r2SCAN+rVV10 predicts that the (111) surface of tetragonal Mg8TcSn7Sb16 (P-4, tetragonal) (remark: may be polar) has a γ_surf of 0.61 J m-2.
r2SCAN meta-GGA gives the (111) surface of monoclinic Li4Sr2CaSi2N6 (C2/m, monoclinic) a γ_surf of 0.95 J m-2.
r2SCAN meta-GGA gives the (10-10) surface of hexagonal HfTi2O3 (P-62m, hexagonal) a γ_surf of 1.83 J m-2.
r2SCAN+rVV10 predicts that the (0001) surface of trigonal Cd2Sb4SiBr8 (P3m1, trigonal) has a γ_surf of 0.10 J m-2.
r2SCAN+rVV10 predicts that the (100) surface of tetragonal Ca6Sn13Te20 (P4/mmm, tetragonal) has a γ_surf of 0.37 J m-2.
r2SCAN meta-GGA gives the (102) surface of orthorhombic CaHf2N3 (Fddd, orthorhombic) a γ_surf of 1.56 J m-2.
r2SCAN meta-GGA gives the (013) surface of orthorhombic TaMnSi (Pnma, orthorhombic) a γ_surf of 2.61 J m-2.
r2SCAN meta-GGA gives the (21-30) surface of hexagonal ZnGa6ON6 (P63, hexagonal) a γ_surf of 1.70 J m-2.
r2SCAN meta-GGA gives the (110) surface of wurtzite-stannite Cu2MgSiS4 a γ_surf of 0.39 J m-2.
r2SCAN meta-GGA predicts that the (101) surface of CaIrIn4 (Pmma) has a γ_surf of 0.90 J m-2.
r2SCAN meta-GGA gives the (10-2) surface of triclinic Mg2Zr5O12 (P1, triclinic) a γ_surf of 1.11 J m-2.
r2SCAN meta-GGA predicts that the (0001) surface of trigonal InZr3S6 (P-31m, trigonal) has a γ_surf of 0.06 J m-2.
r2SCAN meta-GGA predicts that the (100) surface of tetragonal Sc5Ti2Al13 (P4/mmm, tetragonal) has a γ_surf of 1.41 J m-2.
r2SCAN+rVV10 predicts that the (10-10) surface of ReN2H (P63mc) has a γ_surf of 2.63 J m-2.
r2SCAN+D4 predicts that the (10-10) surface of Nb2S (P63/mmc) (remark: perhaps lowered by a distortion) has a γ_surf of 1.71 J m-2.
r2SCAN+rVV10 predicts that the (11-20) surface of trigonal tin(II) chloride (P-3m1, trigonal) (remark: perhaps lowered by a distortion) has a γ_surf of 0.10 J m-2.
r2SCAN meta-GGA predicts that the (0001) surface of trigonal ScHf3N4Te2 (P-3m1, trigonal) has a γ_surf of 0.45 J m-2.
r2SCAN+rVV10 gives the (100) surface of monoclinic AlV2O6F·2H2O (C2/m, monoclinic) a γ_surf of 0.55 J m-2.
r2SCAN meta-GGA predicts that the (10-12) surface of hexagonal Co2NbAl (P63/mmc, hexagonal) has a γ_surf of 2.51 J m-2.
r2SCAN meta-GGA gives the (110) surface of orthorhombic In3BO6 (Pnma, orthorhombic) a γ_surf of 1.25 J m-2.
In the lab, ZrO2 (tetragonal, P42/nmc) shows a mean surface energy of 0.9 J/m² (nanostructure, surface enthalpy, nanocrystalline samples, area from XRD crystallite size, oxide melt solution calorimetry). r2SCAN meta-GGA predicts that the (101) surface of tetragonal zirconium dioxide has a γ_surf of 1.24 J m-2.
r2SCAN meta-GGA predicts that the (100) surface of FeSbO4 (P-421m) has a γ_surf of 1.26 J m-2.
r2SCAN+rVV10 gives the (101) surface of monoclinic zinc titanium nitride (P21, monoclinic) a γ_surf of 1.89 J m-2.
r2SCAN+rVV10 gives the (112) surface of tetragonal B2AsP (P-4m2, tetragonal) a γ_surf of 2.00 J m-2.
r2SCAN meta-GGA predicts that the (02-21) surface of rhombohedral Sc3Ni7B2 (R-3m, rhombohedral) (nonmagnetic calculation) has a γ_surf of 2.19 J m-2.
r2SCAN+rVV10 gives the (331) surface of cubic TiSn6O8 (F-43m, cubic) a γ_surf of 0.53 J m-2.
r2SCAN meta-GGA predicts that the (10-17) surface of Zr3WRe5 (R-3m) has a γ_surf of 3.05 J m-2.
r2SCAN meta-GGA predicts that the (111) surface of LiYbYWO6 (P21) (remark: may be polar) has a γ_surf of 1.16 J m-2.
r2SCAN meta-GGA gives the (110) surface of tetragonal NaSr4O4F (I4/m, tetragonal) a γ_surf of 0.72 J m-2.
r2SCAN meta-GGA gives the (001) surface of monoclinic Zr3H5 (C2/m, monoclinic) (different surface termination) a γ_surf of 1.72 J m-2.
r2SCAN meta-GGA predicts that the (110) surface of Cd2TeO5 (Cmcm) has a γ_surf of 0.73 J m-2.
r2SCAN+rVV10 gives the (310) surface of tetragonal Tl3GaTe4 (I-42m, tetragonal) a γ_surf of 0.38 J m-2.